Simulation summary

Crystal  Case  Method  ZPE contribution to the adsorption energy of the unreacted adsorbed state [eV]
clean m-ZrO2(-111)  ligand transfer O* + PCl3 → O-PCl2* + Cl*, which hands Cl to a top Zr atom (originally bonded to 6 O), 1.33 nm² surface cell  r²SCAN+rVV10  0.02